{"formula": "BiCu2Sr2Sb", "sg": "P-4m2", "xc": "r²SCAN+SOC", "volume per atom [Å³/atom]": 26.6}
{"formula": "Sn3Ge12Si", "sg": "R3m", "case": "+0.8% biaxial strain in the (0001) plane", "xc": "GGA-PBEsol", "volume per atom [Å³/atom]": 25.1}